First-principles data

compound & system & method & remark & quadrupole coupling C_Q of ¹¹⁵In [MHz] & field-gradient asymmetry η \\
\hline
a-InGaZnO4 & In atom (with a share of the trapped electrons; neighbours O at 2.08, 2.13 and 2.15 Å; nearest metal Ga at 2.66 Å; 4.68 Å from the defect) at interstitial H (charge -1; as a hydroxyl; nearest metals Zn at 2.4 Å, Zn at 2.4 Å, Zn at 2.5 Å, In at 2.7 Å and Ga at 2.8 Å) & LAK on r2SCAN geometries & such values missed their lab check, which had only other elements; a learned potential made the glass; metals trap two of the electrons, and in HSE06 such forms are almost never as stable as charge +1; includes a lasting rearrangement of the glass; the sign means little, as η is near 1 & -335 & 0.98 \\